Formula & Symmetry & Functional & Result \\
\hline
CaBi2Te4 & R-3m, No. 166 & derived from perturbation theory for the dielectric response (r²SCAN) & maximum principal refractive index n_max 3.93; mean Born effective charge Z* of bismuth 4.80 e \\
InSiSe3 & R-3, No. 148 & derived from perturbation theory for the dielectric response (r²SCAN) & maximum principal refractive index n_max 2.94; mean Born effective charge Z* of indium 3.43 e \\
BiScTe3 & R3m & derived from perturbation theory for the dielectric response (r²SCAN) & maximum principal refractive index n_max 4.02; mean Born effective charge Z* of bismuth 4.44 e \\
InTeS & P21/c, No. 14 & derived from perturbation theory for the dielectric response (r²SCAN) & maximum principal refractive index n_max 3.49; mean Born effective charge Z* of indium 3.30 e \\
PbSnTe2 & R-3m, No. 166 & derived from perturbation theory for the dielectric response (r²SCAN) & maximum principal refractive index n_max 5.78; mean Born effective charge Z* of tin 6.57 e \\
ScInSe2 & R-3m, No. 166 & derived from perturbation theory for the dielectric response (r²SCAN) & maximum principal refractive index n_max 3.50; mean Born effective charge Z* of indium 2.71 e \\